First-principles data

the aqueous cleavage of the Hf-N bond of Hf(OH)3-NHHf(OH)3 (a cluster model of the oxidised surface of a nitride of Hf) by F⁻, 3 further explicit waters, etchant at 1 mol/L, a path on which the metal first binds the new group by B3LYP-D4/C-PCM (remark: this method missed its lab check; the metal has fewer neighbors than in many solids, so may react far more easily than its film; the metal may hold too few waters; ωB97M-V's barriers on metals are below measured ones; forms with a further bridge, which can be much lower, were left out) => Gibbs energy change at 25 °C on going from the structure at the foot of the ωB97M-V barrier to the one at its top 61.8 kJ mol⁻¹
the aqueous cleavage of the Al-F bond of [AlF(H2O)4-F]⁺ by F⁻, 3 further explicit waters, etchant at 1 mol/L, a path on which the metal first binds the new group by B3LYP-D4/C-PCM (remark: this method missed its lab check; ωB97M-V's barriers on metals are below measured ones) => Gibbs energy change at 25 °C on going from the structure at the foot of the ωB97M-V barrier to the one at its top 58.2 kJ mol⁻¹
hydrolytic scission of the Si–N linkage of Si(NH2)2F-NHSiH3, a molecular model of silicon nitride, facilitated by 1,2-diaminoethane in aqueous medium, 3 further explicit waters, etchant at 1 mol/L, associative path by B3LYP-D4/C-PCM (remark: this method missed its lab check; probably overstates the barrier, as another protonated group would leave first; ωB97M-V's Si-N barriers are far below those from measured etch rates) => Gibbs energy change at 25 °C on going from the structure at the foot of the ωB97M-V barrier to the one at its top 52.7 kJ mol⁻¹
the aqueous cleavage of the Si-N bond of SiH(OH)2-NHSiH3 (a cluster model of silicon nitride) by H3PO4, 3 further explicit waters, etchant at 1 mol/L, associative path by B3LYP-D4/C-PCM (remark: this method missed its lab check; ωB97M-V's Si-N barriers are far below those from measured etch rates) => Gibbs energy change at 25 °C on going from the structure at the foot of the ωB97M-V barrier to the one at its top 38.3 kJ mol⁻¹
aqueous-phase H3O⁺-promoted hydrolysis of the Si–O linkage in a Si(NHSiH3)2(OH)-OSiH3 cluster representing silicon oxynitride, 3 further explicit waters, etchant at 1 mol/L, associative path by B3LYP-D4/C-PCM (remark: this method missed its lab check) => Gibbs energy change at 25 °C on going from the structure at the foot of the ωB97M-V barrier to the one at its top 70.7 kJ mol⁻¹
rupture of the Si–N linkage of Si(NH2)3-NHSiH3, a molecular model of silicon nitride, by HF together with HCl in aqueous medium, 3 further explicit waters, etchant at 1 mol/L, its parts already together, associative path by B3LYP-D4/C-PCM (remark: this method missed its lab check; probably overstates the barrier, as another protonated group would leave first; ωB97M-V's Si-N barriers are far below those from measured etch rates) => Gibbs energy change at 25 °C on going from the structure at the foot of the ωB97M-V barrier to the one at its top 58.0 kJ mol⁻¹
aqueous cleavage of the Ge-Ge bond of GeH3-GeH3 (a cluster model of germanium) by water, 3 further explicit waters, in pure water, direct path with no adduct by B3LYP-D4/C-PCM (remark: this method missed its lab check; rough, as its top isn't a saddle; ωB97M-V's barriers for Ge and SiGe are far above those from measured etch rates) => Gibbs energy change at 25 °C on going from the structure at the foot of the ωB97M-V barrier to the one at its top 173.2 kJ mol⁻¹
Si-Si scission by H2O(l) (Si model cluster: SiH(SiH3)F-SiH3), 3 further explicit waters, in pure water, associative path by B3LYP-D4/C-PCM (remark: this method missed its lab check) => Gibbs energy change at 25 °C on going from the structure at the foot of the ωB97M-V barrier to the one at its top 105.7 kJ mol⁻¹
acidic hydrolysis of Si(OH)3-OH at the Si-O bond by H3O⁺ in aqueous solution, 3 further explicit waters, etchant at 1 mol/L, associative path by B3LYP-D4/C-PCM (remark: this method missed its lab check; probably too high, as the hydronium must stay beside the bond) => Gibbs energy change at 25 °C on going from the structure at the foot of the ωB97M-V barrier to the one at its top 73.7 kJ mol⁻¹
breaking of the W-O bond in a cluster model of WO3, WO2(OH)-OWO2OH, on reaction with OH⁻ in the aqueous phase, 6 further explicit waters, etchant at 1 mol/L, hydrolysis by B3LYP-D4/C-PCM (remark: this method missed its lab check; the metal has fewer neighbors than in many solids, so may react far more easily than its film; the metal may hold too few waters; ωB97M-V's barriers on metals are below measured ones; forms with a further bridge, which can be much lower, were left out) => Gibbs energy change at 25 °C on going from the structure at the foot of the ωB97M-V barrier to the one at its top 16.2 kJ mol⁻¹
the aqueous cleavage of the B-O bond of B(OH)2-OPO(OH)2 (a cluster model of borophosphosilicate glass) by HF2⁻, 3 further explicit waters, etchant at 1 mol/L, associative path by B3LYP-D4/C-PCM (remark: this method missed its lab check) => Gibbs energy change at 25 °C on going from the structure at the foot of the ωB97M-V barrier to the one at its top 36.9 kJ mol⁻¹
peracetic acid oxidation of the Ge–Ge bond of the Ge model cluster GeF3–GeH3 in water, 3 further explicit waters, etchant at 1 mol/L, multistep oxidation by B3LYP-D4/C-PCM (remark: this method missed its lab check; B3LYP-D4 and ωB97M-V disagree, so the saddle may be misplaced; ωB97M-V's barriers for Ge and SiGe are far above those from measured etch rates) => Gibbs energy change at 25 °C on going from the structure at the foot of the ωB97M-V barrier to the one at its top 43.5 kJ mol⁻¹
breaking of the B-O bond in a cluster model of B2O3, B(OH)2-OB(OH)2, on reaction with OH⁻ in the aqueous phase, 3 further explicit waters, etchant at 1 mol/L, associative path by B3LYP-D4/C-PCM (remark: this method missed its lab check) => Gibbs energy change at 25 °C on going from the structure at the foot of the ωB97M-V barrier to the one at its top 39.5 kJ mol⁻¹
aqueous germanium–germanium bond oxidation in the GeH(OH)2–GeH3 cluster model of Ge with HO2⁻ as the oxidant, 3 further explicit waters, etchant at 1 mol/L, multistep oxidation by B3LYP-D4/C-PCM (remark: this method missed its lab check; ωB97M-V's barriers for Ge and SiGe are far above those from measured etch rates) => Gibbs energy change at 25 °C on going from the structure at the foot of the ωB97M-V barrier to the one at its top 70.8 kJ mol⁻¹
aqueous cleavage of the Si-C bond of Si(OH)3-C2H5 (a cluster model of a low-k film, as made or after a plasma) by F⁻, 3 further explicit waters, etchant at 1 mol/L, associative path by B3LYP-D4/C-PCM (remark: this method missed its lab check) => Gibbs energy change at 25 °C on going from the structure at the foot of the ωB97M-V barrier to the one at its top 195.6 kJ mol⁻¹
the aqueous cleavage of the W-O bond of WO2(OH)-OWO2OH (a cluster model of WO3) by water, 3 further explicit waters, in pure water, hydrolysis by B3LYP-D4/C-PCM (remark: this method missed its lab check; the metal has fewer neighbors than in many solids, so may react far more easily than its film; the metal may hold too few waters; ωB97M-V's barriers on metals are below measured ones; forms with a further bridge, which can be much lower, were left out) => Gibbs energy change at 25 °C on going from the structure at the foot of the ωB97M-V barrier to the one at its top 40.2 kJ mol⁻¹
aqueous cleavage of the Si-O bond of Si(C3H7)(OH)2-OSiH3 (a cluster model of a low-k film or a silane's monolayer) by HF, 3 further explicit waters, etchant at 1 mol/L, associative path by B3LYP-D4/C-PCM (remark: this method missed its lab check) => Gibbs energy change at 25 °C on going from the structure at the foot of the ωB97M-V barrier to the one at its top 73.3 kJ mol⁻¹
the aqueous cleavage of the Si-O bond of Si(OSiH3)(OH)2-OH (a cluster model of SiO2) by HF2⁻, 3 further explicit waters, etchant at 1 mol/L, associative path by B3LYP-D4/C-PCM (remark: this method missed its lab check) => Gibbs energy change at 25 °C on going from the structure at the foot of the ωB97M-V barrier to the one at its top 52.9 kJ mol⁻¹
Si–Si bond breaking by F⁻ attack on Si(SiH3)2F-SiH3 in water (cluster model for Si), 3 further explicit waters, etchant at 1 mol/L, associative path by B3LYP-D4/C-PCM (remark: this method missed its lab check) => Gibbs energy change at 25 °C on going from the structure at the foot of the ωB97M-V barrier to the one at its top 100.3 kJ mol⁻¹
acid hydrolysis of the In–P bond in the InP cluster model InCl2(H2O)-PH2 by aqueous H3O⁺, 3 further explicit waters, etchant at 1 mol/L, hydrolysis by B3LYP-D4/C-PCM (remark: this method missed its lab check; the metal has fewer neighbors than in many solids, so may react far more easily than its film; the metal may hold too few waters; ωB97M-V's barriers on metals are below measured ones) => Gibbs energy change at 25 °C on going from the structure at the foot of the ωB97M-V barrier to the one at its top 63.9 kJ mol⁻¹
aqueous cleavage of the Si-H bond of Si(OSiH3)3-H (a cluster model of silicon's native oxide) by F⁻ with NH4⁺, 3 further explicit waters, etchant at 1 mol/L, its parts already together, associative path by B3LYP-D4/C-PCM (remark: this method missed its lab check; B3LYP-D4 and ωB97M-V disagree, so the saddle may be misplaced) => Gibbs energy change at 25 °C on going from the structure at the foot of the ωB97M-V barrier to the one at its top 107.9 kJ mol⁻¹
the aqueous cleavage of the Si-N bond of Si(NH2)2(OH)-N(SiH3)2 (a cluster model of silicon nitride) by acid hydrolysis with H3O⁺, 3 further explicit waters, etchant at 1 mol/L, associative path by B3LYP-D4/C-PCM (remark: this method missed its lab check; probably overstates the barrier, as another protonated group would leave first; ωB97M-V's Si-N barriers are far below those from measured etch rates) => Gibbs energy change at 25 °C on going from the structure at the foot of the ωB97M-V barrier to the one at its top 84.5 kJ mol⁻¹
aqueous cleavage of the P-O bond of PO(OH)2-OSi(OH)3 (a cluster model of phosphosilicate glass) by HF with H3O⁺, 3 further explicit waters, etchant at 1 mol/L, its parts already together, associative path by B3LYP-D4/C-PCM (remark: this method missed its lab check) => Gibbs energy change at 25 °C on going from the structure at the foot of the ωB97M-V barrier to the one at its top 99.8 kJ mol⁻¹
Si(GeH3)2F-H + HF2⁻ (aqueous Si-H cleavage, SiGe cluster model), 3 further explicit waters, etchant at 1 mol/L, associative path by B3LYP-D4/C-PCM (remark: this method missed its lab check; B3LYP-D4 and ωB97M-V disagree, so the saddle may be misplaced) => Gibbs energy change at 25 °C on going from the structure at the foot of the ωB97M-V barrier to the one at its top 90.0 kJ mol⁻¹
aqueous cleavage of the Si-O bond of Si(CH3)3-OSi(OH)3 (a cluster model of a silylated oxide or low-k film) by HF with HCl, 3 further explicit waters, etchant at 1 mol/L, its parts already together, direct path with no adduct by B3LYP-D4/C-PCM (remark: this method missed its lab check) => Gibbs energy change at 25 °C on going from the structure at the foot of the ωB97M-V barrier to the one at its top 98.6 kJ mol⁻¹
the aqueous oxidation of the Si-Si bond of Si(OSiH3)2(SiH3)-SiH3 (a cluster model of silicon under its native oxide) by HO2⁻, 3 further explicit waters, etchant at 1 mol/L, multistep oxidation by B3LYP-D4/C-PCM (remark: this method missed its lab check; rough, as its top isn't a saddle) => Gibbs energy change at 25 °C on going from the structure at the foot of the ωB97M-V barrier to the one at its top 28.9 kJ mol⁻¹
aqueous reaction in which a water molecule cleaves the Si-O bond of Si(OH)3-OB(OH)2 (model cluster for borosilicate glass), 3 further explicit waters, in pure water, associative path by B3LYP-D4/C-PCM (remark: this method missed its lab check) => Gibbs energy change at 25 °C on going from the structure at the foot of the ωB97M-V barrier to the one at its top 76.7 kJ mol⁻¹
the aqueous oxidation of the Ge-H bond of GeH(GeH3)2-H (a cluster model of germanium) by H2O2, 4 further explicit waters, etchant at 1 mol/L, one-step oxidation by B3LYP-D4/C-PCM (remark: this method missed its lab check; B3LYP-D4 and ωB97M-V disagree, so the saddle may be misplaced; ωB97M-V's barriers for Ge and SiGe are far above those from measured etch rates) => Gibbs energy change at 25 °C on going from the structure at the foot of the ωB97M-V barrier to the one at its top 115.2 kJ mol⁻¹
acid hydrolysis of the Si–N bond in the SiCN cluster model Si(OH)3-NHCH3 by aqueous H3O⁺, 3 further explicit waters, etchant at 1 mol/L, associative path by B3LYP-D4/C-PCM (remark: this method missed its lab check; ωB97M-V's Si-N barriers are far below those from measured etch rates) => Gibbs energy change at 25 °C on going from the structure at the foot of the ωB97M-V barrier to the one at its top 26.1 kJ mol⁻¹
aqueous cleavage of the Si-O bond of C6H18O3Si3 (SMILES C[Si]1(C)O[Si](C)(C)[O:2][Si:1](C)(C)O1, between its mapped atoms) by OH⁻, 3 further explicit waters, etchant at 1 mol/L, associative path by B3LYP-D4/C-PCM (remark: this method missed its lab check) => Gibbs energy change at 25 °C on going from the structure at the foot of the ωB97M-V barrier to the one at its top 75.2 kJ mol⁻¹
Si-C bond breaking by F⁻ in the water-solvated SiF3-CH3 cluster model of a low-dielectric-constant organosilicate, 4 further explicit waters, etchant at 1 mol/L, associative path by B3LYP-D4/C-PCM (remark: this method missed its lab check) => Gibbs energy change at 25 °C on going from the structure at the foot of the ωB97M-V barrier to the one at its top 137.3 kJ mol⁻¹